InSe (0001) [P6_3/mmc] on an AgScSe2 (0001) [P-3m1] substrate | r²SCAN+rVV10 | work of separation 0.562 J/m2 | smallest cross-interface atomic separation 2.54 angstrom | interfacial dipole energy -0.0616 eV
MgCl2 (0001) [P-3m1] on a Sc2O2S (0001) [P6_3/mmc] substrate | r²SCAN+rVV10 | work of separation 0.313 J/m2 | smallest cross-interface atomic separation 3.25 angstrom | interfacial dipole energy -0.543 eV
AgBr (100) [Fm-3m] on a Ba3TiS5 (001) [I4/mcm] substrate | r²SCAN+rVV10 | work of separation 0.952 J/m2 | smallest cross-interface atomic separation 2.37 angstrom | interfacial dipole energy 1.15 eV
4H SiC (11-20)/TlF (100) [Pbcm] stack | r²SCAN+rVV10 with HSE06 band edges | valence band offset ΔEv (positive if lower in TlF) 1.03 eV | conduction band offset ΔEc (positive if lower in TlF) 0.676 eV